With HISS, we obtain for CsVSe₃ (C222₁, #20) a theoretical electronic band gap of 0.00 eV.

With DFT (PBEsol), we obtain for a (100) thin film of La₂ScGe₂ (≈8-Å-thick layer with the outermost La substituted by Y, indices in the ordered crystal's lattice basis) a work function Φ of 3.14 eV.

Calculations on the (100) surface of orthorhombic CaFeO₃ (10.5 Å thick film) with DFT (r2SCAN) yield a density of states within about 0.2 eV of the Fermi energy of 0.094 states/eV per atom, a spin polarization ratio near the Fermi energy of 95.49 % and a largest atomic spin magnetic moment of 3.309 μB.

With optB88-vdW, we obtain for a neutral Se vacancy (site 1 of 2) in Sn5Se4 (P21/c) (36-atom cell, Sn-rich) (remark: doubtful: it includes the strain energy of another functional's geometry) a defect formation energy of 0.43 eV.

Calculations on substitutional tantalum on the hafnium site in HfZrAsP (P3̄m1, #164) (substitution level 1/8) with r²SCAN+SOC (remark: doubtful: it includes the strain energy of another functional's geometry) yield an energy of substitution of 1.50 eV.

Calculations on a 2D sheet of PbZnSeTe (P3m1, #156) (2-layer slab) with SOGGA yield a reciprocal of the direction-averaged inverse hole effective mass of 1.005 m_e.

With rVV10, we obtain for a sheet of dehydroxylated pyrophyllite (Al2Si4O11) (P-1) (2 layers) an energy of cleavage of 0.26 J/m².

With MACE-MPA-0 (machine-learned potential), we obtain for Ni₁₀AlGaAs₂ (I4/mmm, #139) a polycrystalline shear modulus in the Voigt-Reuss-Hill approximation of 64.09 GPa, a Hill-averaged Young's modulus of 170.4 GPa, a maximum zone-centre vibrational frequency of the computational cell of 314.2 cm⁻¹, an E_mix (ref. Ni₅GaAs and Ni₅AlAs, both P4/mmm) of -0.310 meV per atom, a Poisson's ratio (Voigt–Reuss–Hill average) of 0.329 and a longitudinal wave velocity of the polycrystalline aggregate of 5.595 km/s.

With TASK, we obtain for the (010) surface of LiO3 (Imm2) (7.5 Å film) a work function Φ of 6.35 eV.

Calculations on Si substituting for Ga (site 5 of 6) in Ga6TeSe2S3 (P3m1) (16.7% Si) with HSE06+D3(BJ) yield a theoretical maximum gap around the Fermi energy of 1.274 eV and a theoretical E_LUMO − E_HOMO of 0.000 eV.

Calculations on a neutral molybdenum vacancy defect (next to 2 Mo, 2 Nb and 4 W) in NbW₂Mo₅ (I4/mmm, #139) (supercell size: 32 atoms, reference: pure elements) with PET-OMAD-S (machine-learned potential) yield a defect formation energy of 3.27 eV.

Calculations on G-phase Ti₆Ni₇Al₁₆ with BEEF-vdW yield an enthalpy of formation of -0.56 eV per atom.